DFT results

Within ωB97M(2) with measured sublimation enthalpies, the reaction Mo(PF3)6(g) + 2 N2O(g) → Mo(s) + 2 POF3(g) + 4 PF3(g) + 2 N2(g) (remark: the same calculation in ωB97M-V missed its lab check) is found to have a ΔH$_r$ at 298 K of -4.67 eV. an extra La atom in amorphous Ni50Zr50 (relaxed from the largest voids, mean over sites) was studied in PBEsol on r2SCAN geometries (remark: not checked against measurements; a learned potential made the glass), where its insertion energy relative to bulk La equals 1.03 eV. the gas-phase reaction Hf(MeCp)2(CH3)2 + Si(OH)(NH2)3 → Hf(OSi(NH2)3)(MeCp)2(CH3) + CH4 (second reactant: a molecular model of a silanol on nitride; surface modeled: silicon nitride) was studied in transition-state theory with Eckart tunneling on PW6B95-D3(BJ)//ωB97X-D3(BJ) (remark: not checked against measurements), where its log₁₀ of the second-order rate constant (cm³ molecule⁻¹ s⁻¹) in the infinite-pressure limit at 100 °C equals -18.0, its log₁₀ of the second-order rate constant (cm³ molecule⁻¹ s⁻¹) in the infinite-pressure limit at 200 °C equals -18.0, its log₁₀ of the second-order rate constant (cm³ molecule⁻¹ s⁻¹) in the infinite-pressure limit at 300 °C equals -18.0 and its log₁₀ of the second-order rate constant (cm³ molecule⁻¹ s⁻¹) in the infinite-pressure limit at 400 °C equals -17.9. The reaction Mn* + Cl* + HNMe2(g) → Mn(NMe2)* + HCl(g) at a top Mn atom (originally bonded to 5 Cl) on MnCl2(10-14) (1.58 nm² cell) was studied in HSE06-D3(BJ)//r2SCAN+rVV10 (remark: not checked against measurements), where its reaction energy of ligand uptake equals 1.06 eV. The $\mathrm{Si_{Hf}}$–$\mathrm{N_{O}}$ complex in hafnium zirconium oxide (HfZrO$_4$) (Pc, monoclinic) (polar orthorhombic phase, Hf and Zr in alternate (001) planes, charge +2, spin 1/2, on the O site with 2 Hf and 2 Zr at a mean 2.19 Å, about C1 symmetry, nucleus: O with 1 Si at 1.64 Å, 1 Hf at 2.16 Å and 1 Zr at 2.41 Å, 2.54 Å from the atom with the most spin) was studied in r2SCAN on HSE06 geometries (remark: in a test radical the isotropic part was over 25% off the all-electron value), where its isotropic part of the ¹⁷O hyperfine tensor equals -5.62 MHz and its anisotropic part b of the ¹⁷O hyperfine interaction (A∥ = a$_{iso}$ + 2b) equals -3.36 MHz. Within r²SCAN, the $\mathrm{Si_{N}}$–$\mathrm{B_{Si}}$ complex in β-N$_4$Si$_3$ (P6$_3$/m, hexagonal) (N site, CN = 3 (Si), d$_{avg}$ = 1.73 Å, M = 0 μB (q = +2), 1 μB (q = +1)) is found to have a ΔQ (+2/+1) of 2.77 amu^½ Å and a max. atomic displacement, +2/+1 of 0.32 Å. The reaction CuCl* → Cu vacancy + CuCl(g) at a top Cu atom (originally bonded to 3 Br) on (110) CuBr (lateral cell area of 1.78 nm²) was studied in ωB97M-V//r2SCAN+rVV10 (remark: not checked against measurements; the whole slab distorted, so it may not be the real surface), where its energy required for desorption of the etch product equals 2.86 eV. A surface O atom (bonded to Hf, and to Nb of the adsorbate; accepting an H bond from O; level with the adsorbate-free surface's top heavy atom) beside intact adsorbed NbCl5 on amorphous HfO$_2$ with a surface OH density of 6.7 nm⁻² (at a coverage of 0.84/nm²) was studied in r2SCAN+rVV10 (remark: one small patch, and a learned potential made the glass; a bond of the surface opens), where its bonded O–Hf distance equals 2.10 Å, its r(O_surf–Nb_ads) equals 1.87 Å and its accepted H-bond length (H···acceptor, O donor) equals 1.48 Å. one adsorbed F atom on an Rh(110) substrate was studied in RPBE (remark: the same calculation in r2SCAN+rVV10 missed its lab check on barriers), where its lowest-barrier direction's hop activation energy equals 0.070 eV and its hopping diffusion barrier E$_{hop}$ along the next-easiest direction after the easiest equals 0.195 eV. Within BEEF-vdW on rev-vdW-DF2 geometries, an ordered monolayer of the thiol C18H38S (R-SH → RS* + ½ H2, R = octadecyl) on bare Co(0001) (remark: this kind of calculation missed its lab check) is found to have a surface coverage that minimizes the energy per molecule (out of 3.81, 4.76 and 5.44) of 5.44 molecules/nm². Within r2SCAN+rVV10, a C atom (in C6H8Ru; bonded to 2 H and 2 C; one of 2 alike) of reacted (benzene)(1,3-cyclohexadiene)ruthenium (split into C6H8Ru (on O and Ru) and C6H6 (with no bond to the surface)) on Ru(0001), with a quarter layer of O in hcp hollows (2×2) (coverage 0.99 per nm²) (remark: other products may be lower) is found to have a shortest C–H bond of 1.09 Å, a length of the longest carbon–hydrogen bond of 1.10 Å, a minimum bond distance r$_{min}$(C–C) of 1.51 Å, a max. C-C bond distance of 1.54 Å and a height along the surface normal, measured from the adsorbate-free slab's topmost heavy atom of 3.5 Å. The $\mathrm{V_{Se}}$–$\mathrm{Nb_{W}}$ complex in 2H-Se$_2$W (P6$_3$/mmc, hexagonal) (2H polytype, at the measured lattice, charge -1, atom: W with 5 Se at 2.50 to 2.54 Å and 1 Nb at 3.11 Å, 2.5 Å from the defect) was studied in HSE06 ΔSCF on r2SCAN geometries (remark: such values missed their lab check, which had only other elements), where its W 4f core-level binding energy shift from the defect-free crystal equals -0.53 eV. Li_i at the Lomer dislocation in Si (Fd-3m, cubic) (Burgers vector 1/2⟨110⟩, line along ⟨110⟩, glide plane (001), core structure: 5/7 ring, one defect per 15.4 Å of line) was studied in HSE06 on r2SCAN geometries (remark: not checked against measurements; the crystal between the cell's cores is strongly sheared), where its most stable charge state at the dislocation core with the Fermi level at mid-gap equals 1 e and its thermodynamically stable defect charge state in bulk, midgap Fermi level equals 1 e. An O atom (bonded to 2 In and 2 Zn; 2.74 Å from the defect) at an O vacancy with one H 2.2 Å away (charge -1; as H on metal; the missing O was bonded to 2 In and 1 Zn; the metals nearest to the vacant site are In at 1.6 Å, In at 1.8 Å, Zn at 2.3 Å, In at 3.2 Å and In at 3.3 Å) in amorphous In-Zn oxide (In:Zn = 1:1) was studied in r²SCAN (remark: such values missed their lab check; a learned potential made the glass; the structure isn't a minimum in HSE06; it may ionize in a larger cell; metals trap two of the electrons, and in HSE06 such forms are almost never as stable as charge +1), where its C_Q(¹⁷O) equals 1.44 MHz and its asymmetry parameter of the nuclear quadrupole interaction equals 0.40. $\mathrm{Pd_{Ti}}$ in tetragonal perovskite BaO$_3$Ti was studied in r²SCAN (remark: the perfect host is probably unstable at 0 K), where its minimum Pd–O interatomic distance in charge state 0 equals 2.00 Å, its distance of the Pd atom from the lattice site, charge 0 equals 0.14 Å, its minimum Pd–O interatomic distance in charge state -1 equals 2.03 Å, its distance of the Pd atom from the lattice site, charge -1 equals 0.10 Å, its minimum Pd–O interatomic distance in charge state -2 equals 2.15 Å and its distance of the Pd atom from the lattice site, charge -2 equals 0.10 Å. Within optB88-vdW on rev-vdW-DF2 geometries, an ordered monolayer of the thiol C10H5F17S (R-SH → RS* + ½ H2, R = 1H,1H,2H,2H-perfluorodecyl) on clean Al(111) (packing density 2.42 molecules/nm², 1 per supercell) (remark: this kind of calculation missed its lab check; such changes were mostly too negative; noisy by about 0.05 eV; a thicker slab binds a little more weakly) is found to have a Φ$_{coated}$ − Φ$_{uncoated}$ of 0.16 eV. a 3-atom Bi cluster on bare WC(0001), ending in W (lowest form found, unreacted with the surface) was studied in r2SCAN+rVV10 (remark: this method missed its lab check), where its energy gain per atom on clustering of isolated adatoms (positive if clustering is favorable) equals 0.06 eV, its dissociation energy for loss of one atom as an isolated adatom equals 0.28 eV and its average binding energy per atom of the supported cluster, free-atom reference (positive = bound) equals 4.25 eV. $\mathrm{Cr_{Al}}$ in aluminum nitride (AlN) (charge -2, spin 5/2, about C3v symmetry, nucleus: Al with 4 N at 1.81 to 1.92 Å, 3.09 Å from the atom with the most spin, mean of 6 alike) was studied in HSE06 (remark: the isotropic part lacks core polarization), where its ²⁷Al Fermi contact coupling A$_{iso}$ equals 1.87 MHz and its ²⁷Al dipolar hyperfine coupling b (A$_∥$ = a$_{iso}$ + 2b) equals 0.57 MHz. the aqueous reaction HF + H12OSi6 (SMILES O[SiH]1[SiH2][SiH2][SiH2][SiH2][SiH2]1) → SiHF(OH)(SiH2SiH2SiH2SiH2SiH3) (un-ionized molecules at 1 M in pure water, without explicit solvation) was studied in ωB97M-V/SMD//B3LYP-D4 (remark: checked against only a few measurements; the continuum hydrates HF too weakly), where its ΔG$_{rxn}$ at 25 °C equals -112.0 kJ mol⁻¹ and its electronic energy of reaction equals -145.0 kJ mol⁻¹. Within LAK ΔSCF on r2SCAN geometries, an In atom (with a share of the trapped electrons; neighbours O at 2.11, 2.22, 2.35 and 2.47 Å; nearest metal In at 2.85 Å; 1.99 Å from the defect) at an O vacancy holding one H (charge -1; as H on metal; the missing O was bonded to 3 In; nearest metals In at 1.9 Å, In at 2.0 Å, In at 2.7 Å, Zn at 3.0 Å and Zn at 3.1 Å) in amorphous In-Zn-O with In:Zn = 2:1 (remark: not checked against measurements; a learned potential made the glass; it may ionize in a larger cell; metals trap two of the electrons, and in HSE06 such forms are almost never as stable as charge +1; without the cell's charged background, about 0.2 eV higher per unit of positive charge) is found to have an In 3d BE shift vs. mean In BE of the defect-free film of -0.07 eV. A Tc substitutional on Zn in wurtzite ZnO (P6_3mc, No. 186) (charge +3, spin 1, about C3v symmetry, nucleus: Tc with 5 O at 1.83 to 2.11 Å, part of the defect and with the most spin) was studied in HSE06 (remark: transition-metal guests' couplings missed their lab check; the orbital term is left out, and may be large), where its ⁹⁹Tc principal hyperfine coupling constant of smallest magnitude equals -199 MHz, its intermediate-magnitude principal value of the ⁹⁹Tc hyperfine tensor equals -390 MHz, its principal value of A(⁹⁹Tc) largest in magnitude equals -390 MHz and its core-electron part of the hyperfine constant A$_{iso}$(⁹⁹Tc) equals -79.0 MHz. An In atom (with a share of the trapped electrons; neighbours O at 2.16, 2.22, 2.27 and 2.33 Å; nearest metal In at 2.83 Å; 3.34 Å from the defect) at interstitial H (charge -1; as a hydroxyl; nearest metals In at 2.5 Å, In at 2.6 Å, In at 2.8 Å, In at 2.8 Å and In at 3.0 Å) in amorphous In$_2$O$_3$ was studied in r²SCAN (remark: not checked against measurements; a learned potential made the glass; it may ionize in a larger cell; metals trap two of the electrons, and in HSE06 such forms are almost never as stable as charge +1; includes a lasting rearrangement of the glass; without the cell's charged background, about 0.2 eV higher per unit of positive charge; with the core hole its sign may differ), where its initial-state In 1s core-level shift (CLS) from the mean In binding energy in the defect-free film equals 0.35 eV and its initial-state chemical shift of the In 1s XPS binding energy from the same atom's defect-free value equals 0.05 eV. Within RPBE//rev-vdW-DF2, SiH3N(CH3)2 adsorbed on Ru/Si-terminated CsCl-type RuSi(110) precovered with 12.3 O per nm² (0.97 nm² cell) (remark: the same calculation in rev-vdW-DF2 missed its lab check on clean surfaces; the surface itself rearranges; the layer rearranges into a lower form than its reference; an adsorbed state may be short-lived; it may split as it lands; the search may have missed a lower arrangement of the layer; may include a further rebuilding of the surface; it binds differently on the clean surface) is found to have an E$_{ads}$ − E$_{ads}$(clean surface), positive if weaker of 1.14 eV. the gas-phase formation of Mo(SiHCl$_2$)F$_4$ and HF from MoF$_5$ and SiH$_2$Cl$_2$ by silylation was studied in ωB97X-D3(BJ), where its entropy of reaction at 298 K and 1 bar equals -15.4 J/(mol K) and its ΔZPVE from reactants to products equals -1.1 kJ mol⁻¹. HfS$_2$ (P-3m1) with 2.08% Nb substitution for Hf (3.1×10²⁰ cm⁻³) (bulk layered crystal, periodic array of neutral dopants, at the undoped r2SCAN+rVV10 lattice, site symmetry 2/m, no spin-orbit coupling) was studied in LAK on r2SCAN+rVV10 geometries (remark: not checked against measurements; another form is close in energy, and other methods may prefer it), where its centroid of the minority-spin Nb d resonance in the conduction band, measured from the valence band maximum equals 1.66 eV, its bottom of the minority-spin Nb d level in the conduction band above the valence band edge equals 1.50 eV, its upper band edge of the Nb d level (minority spin) in the CB above the VB edge equals 1.74 eV, its occupancy of the minority-spin Nb d resonance in the conduction band equals 0.0 % and its Nb character of the minority-spin Nb d resonance in the conduction band equals 41 %. Within B3LYP-D4/C-PCM, the cleavage of the Ti-O bond in Ti(OH)$_3$-OSi(OH)$_3$ (a model cluster for Ti silicate) by aqueous HF (with 3 extra explicit water molecules and 1 M etchant, route where the new group first attaches to the metal) (remark: this method missed its lab check; the metal has fewer neighbors than in many solids, so may react far more easily than its film; the metal may hold too few waters; ωB97M-V's barriers on metals are below measured ones; forms with a further bridge, which can be much lower, were left out) is found to have a Gibbs free energy at 25 °C of the upper point relative to the lower point (points taken from the ωB97M-V barrier) of 28.0 kJ mol⁻¹. Within r2SCAN ΔSCF on r2SCAN+rVV10 geometries, an N atom (bonded to 2 C and Hf, and to Si of the surface) of intact adsorbed Hf(NMe2)4 on Si0.5Ge0.5(100), with OH on each dimer's Si and H on its Ge, on alternate sides of the row (coverage 0.82 per nm²) (remark: its lab check passed, but had no case like this; one random arrangement of the alloy; at best metastable, as a reacted form is lower) is found to have a N 1s binding energy (referenced to the vacuum level of the adsorbate-free surface, calibrated to one measured line) of 403.49 eV. Within PBEsol on r2SCAN geometries, Fe solute in cobalt silicide (CoSi$_2$) (Fm-3m, cubic) (chemical-potential range limited by precipitation of the pure elements or by vacancies forming spontaneously, without other compounds as competing phases) (remark: not checked against measurements) is found to have an equilibrium E$_a$ for interstitial diffusion from the ground-state site, Co-rich of 3.07 eV and an equilibrium E$_a$ for interstitial diffusion from the ground-state site, Si-rich of 3.20 eV. Within harmonic transition-state theory on rev-vdW-DF2, MeCp–SiI$_3$ bond breaking, cyclo[C(CH$_3$)(SiI$_3$)CHCHCHCH]* → (MeCp)* + SiI$_3$*, on Si-terminated HfSi (210) (lattice parameters b < c < a) (remark: this method missed its lab check on barriers; it probably has a faster way to split; further bonds break past the saddle) is found to have a log10 of the reactive uptake coefficient per gas-surface collision at T = 300 °C of 0.0. Within HSE06, an N vacancy with added F near the interface of Al2O3 on GaN(0001) (6.2 Å into the GaN from interface 2, the N face, (000-1), of GaN against Al2O3) (remark: one site in one model; a metastable level; this method missed its lab check) is found to have a trap energy E$_T$ − E$_V$ for the +2/+1 transition, with respect to the GaN valence band of 2.85 eV and a trap energy E$_T$ − E$_V$ for the +1/0 transition, with respect to the GaN valence band of 2.40 eV. $\mathrm{Te_{O}}$ in sapphire (Al$_2$O$_3$) (μ$_{tot}$(q = -1) = 1 μB, μ$_{tot}$(q = -2) = 0 μB) was studied in DD-r2SCAN (remark: one charge is never the lowest (negative U); such values missed their lab check), where its vertical optical ionization energy, electron to the conduction band, initial charge state -2 equals 3.10 eV and its vertical emission energy for radiative capture of a hole by the defect in charge state -2 equals 7.05 eV. the aqueous cleavage of the Si-C bond of Si(CH3)(OH)2-CH3 (a cluster model of a low-k organosilicate) by water (3 further explicit waters, in pure water, dissociative path) was studied in ωB97M-V/SMD//B3LYP-D4 (remark: this method missed its lab check), where its reactant complex (RC) electronic energy relative to infinitely separated reactants equals -36.4 kJ mol⁻¹, its electronic energy of the first transition state relative to the separated reactants (Si-C breaks and 3 H transfers) equals 157.6 kJ/mol, its electronic energy of the intermediate relative to the separated reactants (with the bond broken and nothing in its place) equals 76.9 kJ/mol and its electronic energy of the product complex relative to the isolated reactants equals -123.4 kJ mol⁻¹.